crystal  case  theory  remark  result
amorphous Ga-Zn mixed oxide with a molar Ga-to-Zn ratio of 5:1  O atom (bonded to 2 Ga and 1 Zn at 1.81 to 1.98 Å), defect-free, quenched sample 5  r²SCAN  such values missed their lab check; a learned potential made the glass  ¹⁷O NMR quadrupolar coupling parameter C_Q 6.07 MHz; quadrupolar asymmetry 0.02
non-crystalline In–Ga–Zn oxide with [In]:[Ga]:[Zn] = 1:4:1  O atom (neighbours Ga at 1.85 Å (which has 4 O), Ga at 1.90 Å (5 O), In at 2.12 Å (6 O); 3.77 Å from the defect) at an O vacancy (charge +2; the missing O was bonded to 2 Ga and 1 Zn; nearest metals Zn at 2.0 Å, Ga at 2.4 Å, Ga at 3.0 Å, Zn at 3.5 Å and In at 3.6 Å)  HSE06 on r2SCAN geometries  such values missed their lab check; a learned potential made the glass  ¹⁷O NMR quadrupolar coupling parameter C_Q 5.16 MHz; quadrupolar asymmetry 0.35
non-crystalline In–Ga–Zn oxide with [In]:[Ga]:[Zn] = 3:2:1  O atom (bonded to 2 In and 1 Ga; to 3 In without the defect; 2.44 Å from the defect) at interstitial H (charge -1; as H on metal; nearest metals In at 1.8 Å, In at 1.9 Å, Zn at 3.0 Å, In at 3.2 Å and Ga at 3.2 Å)  HSE06 on r2SCAN geometries  such values missed their lab check; a learned potential made the glass; usually not the lowest form at this charge; includes a lasting rearrangement of the glass  ¹⁷O NMR quadrupolar coupling parameter C_Q 5.80 MHz
amorphous In-Ga oxide (In:Ga = 1:1)  O atom (bonded to 2 In and 1 Ga; 2.20 Å from the defect) at an O vacancy holding one H (charge -1; as H on metal; the missing O was bonded to 1 In and 2 Ga; nearest metals Ga at 2.0 Å, Ga at 2.2 Å, In at 2.3 Å, In at 2.8 Å and In at 3.5 Å)  LAK on r2SCAN geometries  such values missed their lab check; a learned potential made the glass; metals trap two of the electrons, and in HSE06 such forms are almost never as stable as charge +1; includes a lasting rearrangement of the glass  ¹⁷O NMR quadrupolar coupling parameter C_Q 4.30 MHz
amorphous In-Zn mixed oxide with a molar In-to-Zn ratio of 1:2  O atom (bonded to 4 Zn; 3.10 Å from the defect) at interstitial H (charge -1; as H on metal; nearest metals Zn at 1.7 Å, In at 2.0 Å, Zn at 2.7 Å, In at 2.8 Å and Zn at 2.9 Å)  HSE06 on r2SCAN geometries  such values missed their lab check; a learned potential made the glass; usually not the lowest form at this charge; includes a lasting rearrangement of the glass  ¹⁷O NMR quadrupolar coupling parameter C_Q -1.36 MHz
non-crystalline In–Ga–Zn oxide with [In]:[Ga]:[Zn] = 4:1:1  O atom (bonded to 2 In and 1 Ga; 2.75 Å from the defect) at an O vacancy holding one H (charge -1; as H on metal; the missing O was bonded to 4 In; nearest metals In at 1.6 Å, In at 2.0 Å, In at 2.3 Å, In at 2.7 Å and In at 3.8 Å)  r²SCAN  such values missed their lab check; a learned potential made the glass; it may ionize in a larger cell; metals trap two of the electrons, and in HSE06 such forms are almost never as stable as charge +1  ¹⁷O NMR quadrupolar coupling parameter C_Q 5.57 MHz; quadrupolar asymmetry 0.34
amorphous Ga-Zn mixed oxide with a molar Ga-to-Zn ratio of 2:1  O atom (bonded to 1 Ga and 3 Zn; 3.09 Å from the defect) at interstitial H (charge +1; as a hydroxyl; nearest metals Ga at 2.3 Å, Ga at 2.4 Å, Ga at 2.6 Å, Ga at 3.3 Å and Ga at 3.3 Å)  LAK on r2SCAN geometries  such values missed their lab check; a learned potential made the glass  ¹⁷O NMR quadrupolar coupling parameter C_Q -3.50 MHz
non-crystalline In–Ga–Zn oxide with [In]:[Ga]:[Zn] = 3:1:1  O atom (bonded to 3 In; 3.17 Å from the defect) at interstitial H (charge -1; as a hydroxyl; nearest metals Zn at 2.5 Å, Ga at 2.7 Å, In at 2.7 Å, Zn at 2.7 Å and In at 2.9 Å)  HSE06 on r2SCAN geometries  such values missed their lab check; a learned potential made the glass; it may ionize in a larger cell; metals trap two of the electrons, and in HSE06 such forms are almost never as stable as charge +1  ¹⁷O NMR quadrupolar coupling parameter C_Q 5.85 MHz
amorphous In-Zn oxide (In:Zn = 1:1)  O atom (bonded to 2 In and 2 Zn at 1.92 to 2.24 Å), defect-free, quenched sample 5  r²SCAN  such values missed their lab check; a learned potential made the glass  ¹⁷O NMR quadrupolar coupling parameter C_Q -1.18 MHz; quadrupolar asymmetry 0.80
amorphous In-Ga mixed oxide with a molar In-to-Ga ratio of 1:5  O atom (bonded to 1 In and 2 Ga at 1.89 to 2.18 Å), defect-free, quenched sample 4  HSE06 on r2SCAN geometries  such values missed their lab check; a learned potential made the glass  ¹⁷O NMR quadrupolar coupling parameter C_Q 5.27 MHz
amorphous In-Ga-Zn oxide (In:Ga:Zn = 1:2:1)  O atom (bonded to 1 In, 2 Ga and 1 Zn; 3.68 Å from the defect) at interstitial H (charge -1; as H on metal; nearest metals Ga at 1.5 Å, Ga at 2.6 Å, Ga at 2.8 Å, Ga at 3.4 Å and Zn at 3.4 Å)  LAK on r2SCAN geometries  such values missed their lab check; a learned potential made the glass; usually not the lowest form at this charge; includes a lasting rearrangement of the glass  ¹⁷O NMR quadrupolar coupling parameter C_Q 1.86 MHz
amorphous In-Zn mixed oxide with a molar In-to-Zn ratio of 2:1  O atom (bonded to 2 In and 1 Zn; 3.34 Å from the defect) at an O vacancy holding one H (charge +1; as H on metal; the missing O was bonded to 3 In and 1 Zn; nearest metals In at 2.1 Å, In at 2.2 Å, In at 2.5 Å, Zn at 2.7 Å and In at 3.6 Å)  HSE06 on r2SCAN geometries  such values missed their lab check; a learned potential made the glass; includes a lasting rearrangement of the glass  ¹⁷O NMR quadrupolar coupling parameter C_Q 5.17 MHz
amorphous In-Ga-Zn oxide (In:Ga:Zn = 2:3:1)  O atom (bonded to 3 In and 1 Ga; 2.66 Å from the defect) at an O vacancy (charge +2; the missing O was bonded to 2 In and 2 Ga; nearest metals Ga at 2.4 Å, In at 2.5 Å, Ga at 2.6 Å, In at 2.9 Å and In at 3.6 Å)  LAK on r2SCAN geometries  such values missed their lab check; a learned potential made the glass  ¹⁷O NMR quadrupolar coupling parameter C_Q -1.65 MHz
amorphous Ga-Zn mixed oxide with a molar Ga-to-Zn ratio of 1:2  O atom (bonded to 2 Ga and 2 Zn; 3.33 Å from the defect) at an O vacancy (charge +2; the missing O was bonded to 2 Ga and 1 Zn; nearest metals Zn at 2.8 Å, Ga at 2.9 Å, Ga at 3.0 Å, Zn at 3.0 Å and Ga at 3.3 Å)  r²SCAN  such values missed their lab check; a learned potential made the glass; includes a lasting rearrangement of the glass  ¹⁷O NMR quadrupolar coupling parameter C_Q -3.06 MHz; quadrupolar asymmetry 0.18
non-crystalline In–Ga–Zn oxide with [In]:[Ga]:[Zn] = 2:1:3  O atom (bonded to 3 In and 1 Zn; 1.77 Å from the defect) at interstitial H (charge +1; as a hydroxyl; nearest metals Zn at 2.5 Å, Zn at 2.5 Å, Zn at 2.6 Å, In at 2.7 Å and In at 3.2 Å)  HSE06 on r2SCAN geometries  such values missed their lab check; a learned potential made the glass; includes a lasting rearrangement of the glass  ¹⁷O NMR quadrupolar coupling parameter C_Q -1.76 MHz
non-crystalline In–Ga–Zn oxide with [In]:[Ga]:[Zn] = 10:1:1  O atom (bonded to 2 In and 1 Ga; 2.59 Å from the defect) at interstitial H (charge -1; as H on metal; nearest metals In at 1.9 Å, In at 2.1 Å, Ga at 2.3 Å, Ga at 2.6 Å and In at 2.8 Å)  LAK on r2SCAN geometries  such values missed their lab check; a learned potential made the glass; usually not the lowest form at this charge  ¹⁷O NMR quadrupolar coupling parameter C_Q 4.33 MHz